DFT results

hexagonal CsMgI3 (P6_3/mmc), (10-10) surface, 7.0 Å thick film | r²SCAN+D4 | ionization potential 5.58 eV
tetragonal LaAuO (P4/nmm), (101) surface, 14.1 Å thick film | DFT (LDA) | ionization potential 4.48 eV
Mg2BN2Br, film with its surfaces parallel to the (010) planes, ~10 Å thick | DFT (r2SCAN) | ionization potential 5.37 eV
orthorhombic Ba2PN3 (Cmcm), (110) surface, 16.4 Å thick film | SCAN | ionization potential 2.37 eV
trigonal MgPbSnSe3 (P3m1), (11-20) surface, 6.2 Å thick film | TASK | ionization potential 4.50 eV
monoclinic Bi2Sb4S4Te5 (Cm), two-dimensional (2D) nanosheet, layer count 2 | PBEsol+D3 | ionization potential 4.93 eV
rhombohedral ordered Mg0.5Cd0.25Zn0.25Te (R3m), (11-20) surface, 11.2 Å thick film | DFT (PBEsol) | ionization potential 5.49 eV
monoclinic Ga3Al2N2Sb3 (Cm), (010) surface, 5.7 Å thick film | DFT (PBEsol) | ionization potential 4.97 eV
orthorhombic ordered Mg0.5Cd0.5S (Pmmn), (010) surface, 7.9 Å thick film | SCAN+rVV10 | ionization potential 5.57 eV
triclinic CoSb2O3Br2 (P-1), two-dimensional (2D) nanosheet, layer count 2 | vdW-DF2 (remark: not the ground state) | ionization potential 5.82 eV
tetragonal Cs2SbOF5 (I4mm), (100) surface, 6.3 Å thick film | PBEsol+D3(BJ) | ionization potential 5.68 eV
tetragonal YScCr2O8 (I-4m2), (100) surface, 6.9 Å thick film | DFT (r2SCAN) | ionization potential 5.46 eV
CaPb2Br6, sheet | HISS | ionization potential 8.00 eV
rhombohedral MgTi3O6 (R-3), (11-20) surface, 10.3 Å thick film | HISS | ionization potential 5.21 eV
trigonal InBP2 (P3m1), (11-20) surface, 9.0 Å thick film | hybrid DFT (HSE06) | ionization potential 5.14 eV
ZrS3, two-dimensional (2D) nanosheet | hybrid DFT (HSE06) | ionization potential 6.66 eV
rhombohedral YAlCO (R-3m), (11-20) surface, 3.4 Å thick film | DFT (LDA) | ionization potential 3.66 eV
β-InSe, two-dimensional (2D) nanosheet, layer count 2 | r²SCAN+rVV10 | ionization potential 5.95 eV
GeSi2 (I41/amd), (110) surface, 12.4 Å film, hydrogen-capped | hybrid DFT (HSE06) | ionization potential 5.20 eV
tetragonal AgAlO2 (I-42d), (110) surface, 5.2 Å thick film | r²SCAN+D3(BJ) | ionization potential 5.82 eV
InAl2NP2 (I-4m2), (100) surface, 3.7 Å film | hybrid DFT (HSE06) | ionization potential 5.16 eV
tetragonal Pb4GeTe5 (I4), (110) surface, 14.2 Å thick film | DFT (r2SCAN) | ionization potential 4.68 eV
alpha-LiMgN (F-43m), (110) surface, 3.5 Å thick film | DFT (LDA) | ionization potential 3.63 eV
tetragonal NaAlSe2 (I-42d), (110) surface, 9.4 Å thick film | hybrid DFT (HSE06) | ionization potential 6.19 eV
TiCl2 (R3m), sheet, 1 layer | DFT (LDA) | ionization potential 4.46 eV
monoclinic ordered Mg0.2Cd0.8Se0.2Te0.8 (Cm), (010) surface, 9.1 Å thick film | DFT (PBEsol) | ionization potential 5.49 eV
CsRbCaCl4, film with its surfaces parallel to the (100) planes, ~8 Å thick | DFT (r2SCAN) | ionization potential 6.25 eV
Rb3Mn2Br7 (I4/mmm), (001) surface, 13.6 Å film | DFT (PBEsol) (remark: not the ground state) | ionization potential 3.91 eV
Rb2Te5 (C2/m), (001) surface, 15.3 Å film | HSE12 | ionization potential 3.76 eV
BaCdOS, film with its surfaces parallel to the (11-20) planes, ≈8-Å-thick layer with the outermost Ba substituted by Pb, indices in the ordered crystal's lattice basis | DFT (r2SCAN) | ionization potential 5.76 eV
Ga2S3, Co substituting for Ga (6-fold site) in a sheet, 1 in 16 | DFT (r2SCAN) (remark: doubtful) | ionization potential 6.85 eV
rhombohedral ordered In0.25Al0.75P0.75Sb0.25 (R3m), (11-20) surface, 6.1 Å thick film | HSEsol | ionization potential 5.55 eV